Relaxed structures from a DFT study of the reaction O-Sb(NMe2)2* + O → O-Sb(NMe2)(NMeCH2)* + OH (hydrogen abstraction by a radical; following O-H* + Sb(NMe2)3 → O-Sb(NMe2)2* + HNMe2; the grafted Sb is bonded to one O of the surface) on α-cristobalite SiO2(101) with 4.9 single silanols per nm²

They can include metastable forms and reference structures, such as a clean host or a free molecule. Learned potentials proposed many of the starting structures, and made any amorphous part.

A slab (C4H26N2O64SbSi32, net moment 1 μB), relaxed in r2SCAN+rVV10 with the first 40 atoms held:
129
Lattice="12.8567 0 0 -2.0524 12.6918 0 0 0 25" pbc="T T F"
H 7.08 2.814 6
H 3.353 5.987 6
H -0.375 9.16 6
H 8.755 12.333 6
H 1.73 0.184 6.474
H 10.859 3.357 6.474
H 7.132 6.53 6.474
H 3.405 9.703 6.474
O 5.86 1.102 7.332
O 2.133 4.275 7.332
O 11.262 7.448 7.332
O 7.535 10.621 7.332
Si 6.589 2.542 7.355
Si 2.862 5.715 7.355
Si -0.866 8.888 7.355
Si 8.264 12.061 7.355
Si 2.254 0.294 7.843
O 9.266 0.518 7.774
Si 11.383 3.467 7.843
O 5.539 3.691 7.774
Si 7.656 6.64 7.843
O 1.812 6.864 7.774
Si 3.929 9.813 7.843
O 10.942 10.037 7.774
O 0 2.816 7.898
O 9.129 5.989 7.898
O 5.402 9.162 7.898
O 1.675 12.335 7.898
Si 5.232 0.017 8.345
O 2.383 1.84 8.29
Si 1.505 3.19 8.345
O 11.512 5.013 8.29
Si 10.634 6.363 8.345
O 7.785 8.186 8.29
Si 6.907 9.536 8.345
O 4.058 11.358 8.29
O 7.806 2.577 8.414
O 4.078 5.75 8.414
O 0.351 8.923 8.414
O 9.48 12.096 8.414
Si 10.776 11.238 8.848
Si 9.109 1.72 8.853
O 10.408 2.679 8.863
Si 5.377 4.892 8.856
O 6.68 5.847 8.864
Si 1.65 8.065 8.852
O 2.953 9.019 8.864
O -0.775 12.19 8.865
O 5.23 0.639 9.839
O 1.522 3.845 9.814
O 10.669 7.008 9.822
O 6.938 10.17 9.826
O 1.456 7.484 10.349
O 10.538 10.658 10.334
O 8.951 1.153 10.358
O 5.189 4.329 10.361
O 0.12 2.146 11.243
O 9.207 5.334 11.215
O 5.457 8.516 11.23
Si 4.589 0.411 11.307
Si 0.87 3.583 11.259
Si 9.99 6.751 11.254
Si 6.26 9.924 11.262
O 1.73 11.698 11.289
O -0.175 4.771 11.599
O 8.962 7.95 11.586
O 5.258 11.141 11.596
O 3.598 1.633 11.672
Si 9.425 1.369 11.894
Si 5.666 4.538 11.897
Si 1.924 7.691 11.885
Si 11.053 10.84 11.856
O -0.342 10.187 12.018
O 7.142 3.933 12.135
O 3.398 7.084 12.135
O 10.899 0.774 12.168
O 9.525 2.937 12.274
O 5.786 6.107 12.273
O 2.036 9.251 12.278
O -1.66 12.398 12.254
O 5.777 0.415 12.409
Si 12.46 1.109 12.387
O 2.04 3.644 12.365
Si 8.688 4.311 12.366
O 11.14 6.766 12.394
Si 4.941 7.478 12.369
O 7.411 9.921 12.401
Si 1.178 10.626 12.377
Si -0.394 5.899 12.74
Si 8.739 9.063 12.741
O 8.366 0.586 12.827
Si 3.341 2.778 12.796
O 0.875 6.898 12.834
O 10.004 10.068 12.822
Si 5.058 12.261 12.752
O 4.629 3.762 12.863
O -0.119 1.778 13.847
O 8.914 5.026 13.818
O 5.151 8.181 13.831
O 1.321 11.261 13.842
H 0.813 1.794 14.125
O 2.904 2.163 14.224
H 9.816 4.972 14.162
O -0.735 5.185 14.167
H 8.715 7.403 14.24
H 6.051 8.138 14.18
O 8.432 8.322 14.16
H 5.045 10.592 14.233
O 4.848 11.535 14.193
H -0.351 4.314 14.325
H 3.52 1.618 14.789
H -1.467 9.514 14.921
H -0.929 11.159 15.273
H 5.375 0.442 15.452
Sb 1.999 10.477 15.544
C -1.021 10.155 15.691
H -0.167 7.603 15.775
C 4.518 0.664 16.078
N 0.273 9.652 16.11
N 1.662 12.305 16.435
C 0.247 8.268 16.544
H 11.139 10.195 16.538
H 4.592 1.499 16.77
H 1.255 7.918 16.781
H 1.856 0.465 16.952
H -0.364 8.156 17.448
C 0.606 12.556 17.395
H 0.181 11.612 17.733
H 3.053 0.405 18.261

A slab (C4H26N2O64SbSi32, net moment 1 μB), relaxed in r2SCAN+rVV10 with the first 40 atoms held:
129
Lattice="12.8567 0 0 -2.0524 12.6918 0 0 0 25" pbc="T T F"
H 7.08 2.814 6
H 3.353 5.987 6
H -0.375 9.16 6
H 8.755 12.333 6
H 1.73 0.184 6.474
H 10.859 3.357 6.474
H 7.132 6.53 6.474
H 3.405 9.703 6.474
O 5.86 1.102 7.332
O 2.133 4.275 7.332
O 11.262 7.448 7.332
O 7.535 10.621 7.332
Si 6.589 2.542 7.355
Si 2.862 5.715 7.355
Si -0.866 8.888 7.355
Si 8.264 12.061 7.355
Si 2.254 0.294 7.843
O 9.266 0.518 7.774
Si 11.383 3.467 7.843
O 5.539 3.691 7.774
Si 7.656 6.64 7.843
O 1.812 6.864 7.774
Si 3.929 9.813 7.843
O 10.942 10.037 7.774
O 0 2.816 7.898
O 9.129 5.989 7.898
O 5.402 9.162 7.898
O 1.675 12.335 7.898
Si 5.232 0.017 8.345
O 2.383 1.84 8.29
Si 1.505 3.19 8.345
O 11.512 5.013 8.29
Si 10.634 6.363 8.345
O 7.785 8.186 8.29
Si 6.907 9.536 8.345
O 4.058 11.358 8.29
O 7.806 2.577 8.414
O 4.078 5.75 8.414
O 0.351 8.923 8.414
O 9.48 12.096 8.414
Si 9.107 1.72 8.854
O 10.407 2.677 8.864
Si 5.376 4.89 8.86
O 6.68 5.844 8.865
Si 1.65 8.067 8.856
O 2.956 9.017 8.864
Si 10.777 11.238 8.85
O -0.775 12.191 8.865
O 5.239 0.66 9.829
O 1.52 3.854 9.808
O 10.661 6.997 9.827
O 6.954 10.16 9.827
O 10.551 10.663 10.342
O 8.933 1.15 10.356
O 5.178 4.333 10.369
O 1.449 7.518 10.364
O 0.109 2.147 11.218
Si 0.864 3.581 11.248
O 9.201 5.321 11.229
O 5.506 8.465 11.226
O 1.764 11.65 11.201
Si 4.596 0.378 11.285
Si 9.987 6.738 11.262
Si 6.279 9.89 11.259
O -0.176 4.768 11.599
O 8.965 7.941 11.599
O 5.25 11.089 11.574
O 3.577 1.565 11.686
Si 9.403 1.349 11.894
Si 5.64 4.508 11.915
Si 1.913 7.709 11.905
Si 11.056 10.856 11.867
O 7.125 3.922 12.143
O 3.392 7.108 12.132
O -0.331 10.225 12.052
O 10.885 0.768 12.151
O 9.493 2.913 12.292
O 2.045 3.627 12.343
O 5.74 6.068 12.332
O 2.018 9.26 12.344
O -1.675 12.416 12.263
O 5.785 0.369 12.386
Si 12.439 1.125 12.372
Si 8.671 4.297 12.377
O 11.139 6.755 12.398
Si 4.939 7.467 12.379
O 7.426 9.919 12.401
Si 1.198 10.659 12.361
Si -0.396 5.889 12.747
Si 5.057 12.201 12.736
O 8.36 0.534 12.821
Si 3.313 2.724 12.792
O 0.872 6.889 12.839
Si 8.751 9.061 12.751
O 10.018 10.064 12.831
O 4.617 3.689 12.866
O 1.391 11.452 13.744
O -0.16 1.827 13.821
O 8.897 5.009 13.831
O 5.145 8.208 13.824
H 0.773 1.884 14.092
O 2.81 2.125 14.206
H 9.802 4.961 14.17
O -0.738 5.164 14.167
H 6.041 8.166 14.184
O 8.438 8.329 14.173
H 4.953 10.491 14.158
O 4.847 11.451 14.164
H -0.387 4.277 14.304
H 8.723 7.412 14.262
H 3.217 1.396 14.737
H 5.543 0.835 14.764
H 10.998 11.162 15.072
H -0.727 12.519 15.134
Sb 1.801 10.994 15.624
C -1.149 11.698 15.714
C 5.253 1.001 15.798
N 3.936 0.387 16.045
H 5.171 2.078 15.963
H -1.247 9.045 16.216
N -0.099 10.819 16.185
H 6.036 0.605 16.452
H -1.714 12.126 16.553
C -0.578 9.63 16.86
H 0.257 8.988 17.151
C 3.385 0.75 17.259
H 2.445 0.315 17.558
H -1.133 9.891 17.77
H 3.913 1.44 17.903

A slab (C4H27N2O64SbSi32), relaxed in r2SCAN+rVV10 with the first 40 atoms held:
130
Lattice="12.8567 0 0 -2.0524 12.6918 0 0 0 25" pbc="T T F"
H 7.08 2.814 6
H 3.353 5.987 6
H -0.375 9.16 6
H 8.755 12.333 6
H 1.73 0.184 6.474
H 10.859 3.357 6.474
H 7.132 6.53 6.474
H 3.405 9.703 6.474
O 5.86 1.102 7.332
O 2.133 4.275 7.332
O 11.262 7.448 7.332
O 7.535 10.621 7.332
Si 6.589 2.542 7.355
Si 2.862 5.715 7.355
Si -0.866 8.888 7.355
Si 8.264 12.061 7.355
Si 2.254 0.294 7.843
O 9.266 0.518 7.774
Si 11.383 3.467 7.843
O 5.539 3.691 7.774
Si 7.656 6.64 7.843
O 1.812 6.864 7.774
Si 3.929 9.813 7.843
O 10.942 10.037 7.774
O 0 2.816 7.898
O 9.129 5.989 7.898
O 5.402 9.162 7.898
O 1.675 12.335 7.898
Si 5.232 0.017 8.345
O 2.383 1.84 8.29
Si 1.505 3.19 8.345
O 11.512 5.013 8.29
Si 10.634 6.363 8.345
O 7.785 8.186 8.29
Si 6.907 9.536 8.345
O 4.058 11.358 8.29
O 7.806 2.577 8.414
O 4.078 5.75 8.414
O 0.351 8.923 8.414
O 9.48 12.096 8.414
Si 10.777 11.238 8.849
Si 9.108 1.72 8.854
O 10.407 2.678 8.864
Si 5.375 4.89 8.861
O 6.68 5.845 8.864
Si 1.65 8.067 8.855
O 2.956 9.017 8.864
O -0.775 12.191 8.865
O 5.237 0.657 9.83
O 1.519 3.855 9.806
O 10.661 6.998 9.827
O 6.95 10.161 9.827
O 10.55 10.662 10.34
O 8.943 1.15 10.358
O 5.178 4.333 10.369
O 1.449 7.518 10.364
O 0.102 2.155 11.22
Si 0.861 3.589 11.246
O 9.188 5.33 11.228
O 5.49 8.476 11.228
O 1.753 11.661 11.212
Si 4.585 0.391 11.286
Si 9.98 6.743 11.26
Si 6.27 9.898 11.258
O -0.181 4.777 11.586
O 8.962 7.95 11.592
O 5.245 11.102 11.571
O 3.572 1.586 11.674
Si 9.404 1.358 11.898
Si 5.632 4.513 11.916
Si 1.908 7.712 11.906
Si 11.051 10.858 11.866
O 3.385 7.11 12.141
O -0.338 10.225 12.057
O 10.885 0.782 12.175
O 7.117 3.927 12.152
O 9.489 2.924 12.288
O 2.037 3.64 12.342
O 5.738 6.077 12.324
O 2.015 9.264 12.34
O -1.678 12.419 12.257
O 5.773 0.381 12.39
Si 12.445 1.133 12.378
Si 8.663 4.305 12.377
O 11.129 6.755 12.4
Si 4.932 7.472 12.38
O 7.415 9.922 12.401
Si 1.191 10.66 12.364
Si -0.402 5.891 12.741
Si 8.743 9.066 12.746
Si 5.049 12.217 12.73
O 8.353 0.546 12.82
Si 3.303 2.73 12.8
O 0.862 6.896 12.838
O 10.008 10.072 12.829
O 4.607 3.702 12.869
O -0.125 1.826 13.826
O 8.897 5.016 13.831
O 5.145 8.209 13.827
O 1.374 11.442 13.754
H 0.818 1.888 14.071
O 2.813 2.115 14.201
H 9.805 4.97 14.161
O -0.738 5.153 14.156
H 6.045 8.173 14.177
O 8.432 8.33 14.167
H 4.95 10.509 14.16
O 4.835 11.468 14.161
H -0.391 4.261 14.276
H 8.717 7.412 14.251
H 3.255 1.381 14.778
H 5.738 0.838 14.907
H -0.806 12.344 15.025
H 11.062 10.885 15.127
Sb 1.863 11.12 15.633
C -1.142 11.556 15.699
N 3.92 0.513 15.922
C 5.27 1.093 15.854
H 5.188 2.183 15.907
N -0.01 10.84 16.251
H -0.985 8.98 16.501
H -1.748 12.014 16.492
H 5.922 0.759 16.67
H 3.172 2.035 17.144
C -0.366 9.695 17.061
H 2.271 0.512 17.242
C 3.266 0.945 17.162
H 0.529 9.169 17.402
H -0.932 10.001 17.95
H 3.838 0.673 18.06
